Formula  Symmetry  Case  Method  Work function [eV]
CaRuRhAs2(100) surface  I-4m2, No. 119  8.2 Å film  DFT (PBEsol)  4.29